rhombohedral InGd$_{3}$O$_{6}$ (R-3, rhombohedral), (21-34)-oriented surface | r2SCAN | surface energy: 1.24 J/m²
monoclinic magnesium metaborate (C2/c, monoclinic), (110)-oriented surface | r2SCAN | surface energy: 0.70 J/m²
tetragonal Co$_{4}$Mn$_{3}$Ge (I4/mmm, tetragonal), (110)-oriented surface | r2SCAN | surface energy: 2.16 J/m²
monoclinic Bi$_{3}$LiSi$_{2}$O$_{9}$ (P2$_{1}$/c, monoclinic), (021)-oriented surface | r2SCAN | surface energy: 0.40 J/m²
Mn3Cu (C2/m), (100) surface | r2SCAN | surface energy: 2.00 J/m²
orthorhombic GaNiY$_{2}$Si$_{5}$ (Amm2, orthorhombic), (110)-oriented surface, treated as non-magnetic | r2SCAN | surface energy: 1.20 J/m²
tetragonal Au$_{2}$AgCu (P4/mmm, tetragonal), (101)-oriented surface | LDA | surface energy: 1.41 J/m²
rhombohedral Mo$_{6}$CaS$_{8}$ (R-3, rhombohedral), (21-31)-oriented surface | r2SCAN (remark: perhaps lowered by a distortion) | surface energy: 0.60 J/m²
tetragonal IrBa$_{2}$O$_{4}$ (I4/mmm, tetragonal), (001)-oriented surface | r2SCAN | surface energy: 0.42 J/m²
rhombohedral Sb$_{8}$Te$_{3}$ (R-3m, rhombohedral), (01-18)-oriented surface | r²SCAN+D4 | surface energy: 0.43 J/m²
orthorhombic W$_{3}$Zr$_{2}$Si$_{4}$ (Pnma, orthorhombic), (021)-oriented surface | r2SCAN | surface energy: 2.18 J/m²
tetragonal Al$_{7}$MgBa$_{2}$ (P-4m2, tetragonal), (111)-oriented surface | r²SCAN+rVV10 | surface energy: 1.01 J/m²
Pb8Zr5Ti3O24 (Pm), (100) surface | r2SCAN (remark: may be polar) | surface energy: 1.31 J/m²
rhombohedral Ti$_{3}$O$_{2}$ (R-3c, rhombohedral), (11-23)-oriented surface | r2SCAN | surface energy: 1.70 J/m²
orthorhombic NiSc$_{2}$Si$_{3}$ (Fmmm, orthorhombic), (102)-oriented surface, treated as non-magnetic | r2SCAN | surface energy: 1.40 J/m²
orthorhombic ZnZr$_{3}$N (Cmcm, orthorhombic), (001)-oriented surface | LDA | surface energy: 2.15 J/m²
wurtzite MgTe (P63mc), (20-21) surface | r²SCAN+rVV10 (remark: perhaps lowered by a distortion) | surface energy: 0.58 J/m²
orthorhombic Sc$_{4}$PS$_{2}$ (Cmcm, orthorhombic), (130)-oriented surface | r²SCAN+rVV10 | surface energy: 1.12 J/m²
orthorhombic GaTi$_{2}$Ge$_{3}$ (Amm2, orthorhombic), (104)-oriented surface | r2SCAN | surface energy: 1.42 J/m²
orthorhombic GaV$_{4}$N$_{2}$ (Cmcm, orthorhombic), (110)-oriented surface | r2SCAN | surface energy: 2.01 J/m²
orthorhombic magnesium sulfate (Cmcm, orthorhombic), (011)-oriented surface | r2SCAN | surface energy: 0.62 J/m²
monoclinic Nb$_{3}$BiO$_{9}$ (P2$_{1}$/m, monoclinic), (10-1)-oriented surface | r2SCAN | surface energy: 0.69 J/m²
rhombohedral HfAg$_{2}$Br$_{6}$ (R-3, rhombohedral), (01-12)-oriented surface | r²SCAN+D4 | surface energy: 0.16 J/m²
TiVI6 (R3), (10-14) surface | r2SCAN (remark: may be polar) | surface energy: 0.13 J/m²